First-principles data

aluminum tantalum niobium telluride (Al₄TaNb₃Te₁₆), atomically thin sheet / PET-MAD-S 1.6 (machine-learned potential) / mixing energy relative to isostructural AlNbTe₄ and AlTaTe₄ sheets -15.21 meV atom⁻¹